Simulation summary

| compound | symmetry | case | theory | remark | result |
|---|---|---|---|---|---|
| hexagonal MoSTe | P$\bar{6}$m2 | - | RPA@PBEsol | doubtful: it includes the strain energy of another functional's geometry | E$_{form}$ -0.60 eV per atom |
| orthorhombic TaTi$_2$W$_2$Mo | Amm2 | - | GAM | - | density of states within about 0.2 eV of the Fermi energy 1.060 states/eV per atom |
| triclinic BiPO$_2$F$_6$ | P$\bar{1}$ | lattice fixed to that of SbPO$_2$F$_6$ | HSE06+D3(BJ) | - | lowest optical phonon frequency at Γ (imaginary shown as negative) 29.57 cm-1 |
| tetragonal HfAu$_4$ | I4/m | - | r²SCAN+SOC | - | density of states within about 0.2 eV of the Fermi energy 0.251 states/eV per atom |
| tetragonal V$_2$Sn | I4/mmm | (100) biaxial strain, ε = +2% | PET-OMat-S (machine-learned potential) | without LO-TO splitting | maximum zone-center phonon frequency (no LO-TO splitting) 277 cm-1 |
| tetragonal VSb$_2$ (vanadium diantimonide) | I4/mcm | (110) biaxial strain, ε = -2% | PBEsol+DMFT | - | largest long-lived d-shell local moment in the paramagnetic state 0.420 μB; largest equal-time local magnetic moment of any d shell 1.912 μB; quasiparticle mass enhancement 1.344 |
| tetragonal BaMg$_4$Ge$_3$ | P4/mmm | - | vdW-DF-C09 | - | E$_{form}$ -0.49 eV per atom |
| orthorhombic Cs$_2$Pb$_2$Cl$_5$Br | Amm2 | - | DFT (r2SCAN) | - | E$_{form}$ -1.75 eV per atom |
| BaSc2As2 | I4/mmm | - | DFT (LDA) | - | density of states within about 0.2 eV of the Fermi energy 0.970 states/eV per atom |
| monoclinic MnNiTe$_4$ | P2/m | - | BEEF-vdW | - | density of states within about 0.4 eV of the Fermi energy 0.630 states/eV per atom; spin polarization P close to the Fermi level -8.64 %; maximum local spin moment 3.004 μB |
| monoclinic ZnCd$_2$Al$_3$Bi$_3$Te$_3$ | Cm | - | DFT (r2SCAN) | - | volume 32.5 A^3/atom |
| tetragonal ZrSn$_2$ | I4/mcm | lattice fixed to that of NbSn$_2$ | PET-MAD-S 1.6 (machine-learned potential) | without LO-TO splitting | maximum zone-center phonon frequency (no LO-TO splitting) 276 cm-1 |
| WNb2Al | P4/mmm | - | DFT (PBEsol) | - | intrinsic resistivity at 300 K 35.0 μΩ·cm |
| rhombohedral Sc$_4$Au$_3$In | R$\bar{3}$m | (10$\bar{1}$0) biaxial strain, ε = +1% | PET-OMat-S (machine-learned potential) | without LO-TO splitting | maximum zone-center phonon frequency (no LO-TO splitting) 208 cm-1 |
| HfTiGe2Si2 | C2 | - | WC | - | density of states within about 0.2 eV of the Fermi energy 0.349 states/eV per atom |
| rhombohedral Cd$_2$Zn$_2$SeTe$_3$ | R3m | - | Stillinger-Weber (force field) | - | bulk modulus 50 GPa |
| rhombohedral RbIrF$_6$ (rubidium hexafluoroiridate(V)) | R$\bar{3}$m | - | DFT (PBEsol) | - | volume 16.7 A^3/atom |
| Co4Ti3Fe | Im-3m | - | DFT (r2SCAN) | - | length of lattice vector a 5.900 Å; ρ$_{calc}$ 7.037 g cm⁻³; mean nearest-neighbor separation 2.555 Å |
| trigonal NaMgAu$_2$In$_2$ | P$\bar{3}$m1 | - | AM05 | - | density of states within about 0.2 eV of the Fermi energy 0.284 states/eV per atom |
| Cu5Ag | F-43m | - | DFT (r2SCAN) | - | electron-phonon coupling strength λ 0.249; electron mean free path at 300 K 16.73 nm |
| tetragonal Al$_4$CN$_2$O | I$\bar{4}$2m | - | B1WC | - | calculated minimum direct band gap 3.587 eV |
| inverse spinel zinc orthostannate | Imma | - | PET-OMat-S (machine-learned potential) | - | direction-averaged lattice contribution to the thermal conductivity at 300 K 9.239 W/mK; mean κ$_{lat}$ of the monoisotopic crystal at T = 300 K 9.406 W/mK |
| AuGeP | R3m | - | PET-OMAD-S (machine-learned potential) | - | G$_H$ 28.38 GPa; isotropic Young's modulus in the Voigt–Reuss–Hill (VRH) scheme 75.30 GPa; elastic stiffness c11 91.90 GPa; elastic stiffness c12 27.71 GPa; elastic stiffness c13 50.02 GPa; elastic stiffness c33 328.2 GPa |
| rhombohedral ScSI | R$\bar{3}$m | lattice fixed to that of YSI | r²SCAN+D3(BJ) | - | mean nearest-neighbor separation 2.771 Å; avg. NN distance at the Sc site (4 neighbors) 2.618 Å |